Simulation summary

A nanosheet of orthorhombic ZrGeTe₄ [Cmc2₁] (number of layers: 2) was studied in vdW-DF2, where its electron affinity χ equals 4.33 eV.